First-principles data

Boltzmann equation in PET-OMat, on a structure that the potential relaxed and DFT didn't gives MoCu3La4O12 in P21/m, monoclinic (temperature: 300) a mean lattice thermal conductivity at 300 K by the Boltzmann equation in a learned potential of 1.95 W/(m K), a lattice thermal conductivity in its best direction at 300 K by the Boltzmann equation in a learned potential of 2.29 W/(m K), a lattice thermal conductivity in its worst direction at 300 K by the Boltzmann equation in a learned potential of 1.67 W/(m K), a ratio of the best direction's lattice thermal conductivity to the worst's at 300 K by the Boltzmann equation in a learned potential of 1.37, a mean lattice thermal conductivity with one isotope of each element at 300 K by the Boltzmann equation in a learned potential of 1.96 W/(m K) and a mean width of the phonons, as a share of their frequency, at 300 K by the Boltzmann equation in a learned potential of 3.69 %. Boltzmann equation in PET-MAD, on a structure that the potential relaxed and DFT didn't predicts that PtCdCuGeO6 in Pmma, orthorhombic (temperature: 300) has a mean lattice thermal conductivity at 300 K by the Boltzmann equation in a learned potential of 12.64 W/(m K), a lattice thermal conductivity in its best direction at 300 K by the Boltzmann equation in a learned potential of 18.38 W/(m K), a lattice thermal conductivity in its worst direction at 300 K by the Boltzmann equation in a learned potential of 7.68 W/(m K), a ratio of the best direction's lattice thermal conductivity to the worst's at 300 K by the Boltzmann equation in a learned potential of 2.39, a mean lattice thermal conductivity with one isotope of each element at 300 K by the Boltzmann equation in a learned potential of 12.89 W/(m K) and a mean width of the phonons, as a share of their frequency, at 300 K by the Boltzmann equation in a learned potential of 1.47 %.